DFT results

Q: What does DFT-PBE give for In4Ga4Sb7As [Pm]?
A: The volume is 32.5 Å³/atom.

Task: estimate the revTPSS result for W substituting for Mo (site 3 of 4) in Ta2NbMo4 [Fmm2] (25% W).
Answer: density of states within about 0.4 eV of the Fermi level 0.631 states/eV per atom

Task: estimate the DFT (r2SCAN) result for B substituting for C (B_C) in Nb2CN [P-6m2] (1 out of 12).
Answer: density of states within about 0.4 eV of the Fermi level 0.503 states/eV per atom

Task: estimate the MACE-MPA-0 (machine-learned potential) result for SnGe2O6 [C2].
Answer: bulk modulus 26 GPa